Compound & Case & Theory & Remark & Result \\
\hline
bare Al(111) facet & reaction MoOCl4 → MoOCl3* + Cl* (dissociative adsorption), 1.10 nm² supercell & r²SCAN+rVV10 & this method missed its lab check on barriers; a lower path may exist; a structure isn't fully relaxed & apparent activation energy (TS relative to the separated reactants) -2.57 eV; backward reaction barrier 0.60 eV \\
amorphous SiO$_{2}$ (OH/Si = 1/6, modeled as Si$_{36}$O$_{75}$H$_{6}$) & reaction Si-OH + HCl → Si-Cl + H2O of one molecule with one Si-OH bond, lowest of all such bonds tested & r²SCAN on r²SCAN+rVV10 geometries & barely checked against measurements; the glass is a bond-switching model; probably about 0.2 eV too low, to judge by coupled cluster on molecules & E$_{TS}$ (vs. free gas + empty glass) 0.88 eV \\
OH-terminated amorphous SiO$_{2}$ (4.1 OH nm⁻²) & reaction Mo(CO)6 → Mo(CO)5* + CO at a full inhibitor layer of pivalic acid (bound by tBuCOOH + OH* → C5H9O2* + H2O; 2.8 per nm²), less one molecule per cell,, surface cell area 1.45 nm² & rev-vdW-DF2//r²SCAN+rVV10 & not checked against measurements; one patch of a glass that a learned potential made; the slab has a lower form & apparent barrier (transition state vs. separated reactants) 0.85 eV; surface reaction barrier starting from the adsorbed state 1.42 eV; change in transition-state energy on inhibition, inhibited minus uninhibited, most favourable site on each surface 0.33 eV; reaction energy from the separated reactants to the adsorbed products 0.47 eV; reaction energy to the fully separated products, referenced to the separated reactants 0.70 eV \\
hydroxylated monoclinic ZrO2(-111), with 4.5 bridging OH per nm² & reaction HfI4 → HfI3* + I*, 1.33 nm² cell & optB88-vdW//r²SCAN+rVV10 & r2SCAN+rVV10 missed its lab check on barriers & apparent barrier (transition state vs. separated reactants) -2.56 eV \\